Computed values

one aluminum atom on an unsupported 1H-WSe<sub>2</sub> monolayer with two neighbouring selenium vacancies on the upper side by rev-vdW-DF2 on r2SCAN+rVV10 geometries (remark: the same calculation in r2SCAN+rVV10 missed its lab check) -> E<sub>ads</sub> at the most favorable site, referenced to the isolated atom, positive for binding 2.60 eV, energy of the transition state for crossing the sheet, with the free atom as zero 0.16 eV, energy relative to an adatom on the pristine sheet at its deepest site -1.71 eV, energy relative to an adatom on the pristine sheet at the transition state for passing through 1.05 eV
single Pt atom on freestanding InSe monolayer with one Se vacancy in the top Se layer by HSE06+rVV10 on r2SCAN+rVV10 geometries (remark: the same calculation in r2SCAN+rVV10 missed its lab check) -> E<sub>ads</sub> at the most favorable site, referenced to the isolated atom, positive for binding 7.00 eV, energy of the transition state for crossing the sheet, with the free atom as zero -3.69 eV
isolated Cs atom on a suspended pristine 1T-TiS<sub>2</sub> monolayer by r2SCAN+rVV10 (remark: this method missed its lab check) -> E<sub>ads</sub> at the most favorable site, referenced to the isolated atom, positive for binding 3.65 eV, energy of the transition state for crossing the sheet, with the free atom as zero 4.45 eV, energy change on moving one Cs atom from the bulk to its most stable site -2.87 eV, formation energy of the pass-through transition state, referenced to bulk Cs 5.23 eV
one Sn atom on free-standing monolayer 1H-WS2 with two neighbouring S vacancies in the upper face by r2SCAN+rVV10 (remark: this method missed its lab check) -> E<sub>ads</sub> at the most favorable site, referenced to the isolated atom, positive for binding 3.13 eV, energy of the transition state for crossing the sheet, with the free atom as zero 2.62 eV, energy change on moving one Sn atom from the bulk to its most stable site 0.26 eV, formation energy of the pass-through transition state, referenced to bulk Sn 6.01 eV, energy relative to an adatom on the pristine sheet at its deepest site -2.12 eV, energy relative to an adatom on the pristine sheet at the transition state for passing through 3.64 eV
single Pt adatom on a free-standing pristine GaSe monolayer by RPBE on r2SCAN+rVV10 geometries (remark: the same calculation in r2SCAN+rVV10 missed its lab check) -> E<sub>ads</sub> at the most favorable site, referenced to the isolated atom, positive for binding 4.43 eV, energy of the transition state for crossing the sheet, with the free atom as zero -2.36 eV
one K atom on free-standing monolayer InSe with one Se vacancy in the upper face by HSE06+rVV10 on r2SCAN+rVV10 geometries (remark: the same calculation in r2SCAN+rVV10 missed its lab check) -> E<sub>ads</sub> at the most favorable site, referenced to the isolated atom, positive for binding 2.38 eV, energy of the transition state for crossing the sheet, with the free atom as zero 0.86 eV, energy relative to an adatom on the pristine sheet at its deepest site -0.80 eV, energy relative to an adatom on the pristine sheet at the transition state for passing through 2.44 eV
Cu in No. 225, substitutional-interstitial Ru-B pair (Ru on the Cu site), 108-site supercell by RPBE on rescaled r2SCAN geometries (remark: not checked against measurements; the lone B has another site of nearly the same energy) -> E<sub>b</sub> of the most stable configuration found (E<sub>b</sub> > 0 for attraction) 0.907 eV
one Ir atom on a substrate-free 1T-SnS<sub>2</sub> single layer with an isolated S vacancy in the upper atomic plane of S by rev-vdW-DF2 on r2SCAN+rVV10 geometries (remark: the same calculation in r2SCAN+rVV10 missed its lab check) -> E<sub>ads</sub> at the most favorable site, referenced to the isolated atom, positive for binding 7.53 eV, energy of the transition state for crossing the sheet, with the free atom as zero -4.84 eV, energy relative to an adatom on the pristine sheet at its deepest site -1.40 eV, energy relative to an adatom on the pristine sheet at the transition state for passing through 1.29 eV
one Cd atom on free-standing monolayer 1H-WS2 with two S vacancies, one in each face and as close as they can be by r2SCAN+rVV10 (remark: this method missed its lab check) -> E<sub>ads</sub> at the most favorable site, referenced to the isolated atom, positive for binding 0.31 eV, energy of the transition state for crossing the sheet, with the free atom as zero 4.67 eV, energy change on moving one Cd atom from the bulk to its most stable site 1.02 eV, formation energy of the pass-through transition state, referenced to bulk Cd 5.99 eV, energy relative to an adatom on the pristine sheet at its deepest site -0.10 eV, energy relative to an adatom on the pristine sheet at the transition state for passing through 4.88 eV
one Bi atom on free-standing monolayer 1T-PtS2 with two S vacancies, one in each face and as close as they can be by rev-vdW-DF2 on r2SCAN+rVV10 geometries (remark: the same calculation in r2SCAN+rVV10 missed its lab check; may not be converged; the empty opening is metastable) -> E<sub>ads</sub> at the most favorable site, referenced to the isolated atom, positive for binding 3.54 eV, energy of the transition state for crossing the sheet, with the free atom as zero -1.33 eV, energy relative to an adatom on the pristine sheet at its deepest site -2.57 eV, energy relative to an adatom on the pristine sheet at the transition state for passing through -0.36 eV
Ru single atom + 2 V_Se2 (adjacent columns) in free-standing 1H-WSe<sub>2</sub> monolayer by r2SCAN+rVV10 (remark: this method missed its lab check) -> E<sub>ads</sub> at the most favorable site, referenced to the isolated atom, positive for binding 5.22 eV, energy of the transition state for crossing the sheet, with the free atom as zero -4.94 eV, energy change on moving one Ru atom from the bulk to its most stable site 1.45 eV, formation energy of the pass-through transition state, referenced to bulk Ru 1.73 eV, energy relative to an adatom on the pristine sheet at its deepest site -3.04 eV, energy relative to an adatom on the pristine sheet at the transition state for passing through -2.76 eV
one bismuth atom on an unsupported 1H-MoS<sub>2</sub> monolayer with two neighbouring sulfur vacancies on the upper side by r2SCAN+rVV10 (remark: this method missed its lab check) -> E<sub>ads</sub> at the most favorable site, referenced to the isolated atom, positive for binding 2.95 eV, energy of the transition state for crossing the sheet, with the free atom as zero 3.84 eV, energy change on moving one Bi atom from the bulk to its most stable site -0.40 eV, formation energy of the pass-through transition state, referenced to bulk Bi 6.39 eV, energy relative to an adatom on the pristine sheet at its deepest site -2.62 eV, energy relative to an adatom on the pristine sheet at the transition state for passing through 4.17 eV